Computed values

Q: What does r2SCAN+rVV10 give for a C atom (in C4F5; bonded to 2 F and C, and to O of the surface) of reacted hexafluorobutadiene (split into C4F5 (on Hf and O) and F (on Hf)) on bare, unpassivated (1̄11) surface of the monoclinic polymorph of HfO₂ (surface coverage 0.76 nm⁻²) (remark: other products may be lower)?
A: The shortest bond length C-F is 1.35 Å, the longest bond length C-F is 1.38 Å, the bond length C-C is 1.51 Å, the bond length C-O (to the surface) is 1.33 Å and the height above the adsorbate-free surface's top heavy atom is 1.4 Å.